formula	symmetry	functional	bulk modulus [GPa]
tetragonal InH2F	#123	PBE	54